DFT results

1. Rb3MnO4 in I-42m: DFT (PBE) ΔHf -1.65 eV/atom
2. BBeNb in #194: DFT (PBEsol) ΔHf -0.68 eV/atom
3. K3S4Ti in #12: r²SCAN+rVV10 ΔHf -1.34 eV/atom
4. FeO8Se2Tl in #150: r2SCAN meta-GGA ΔHf -0.90 eV/atom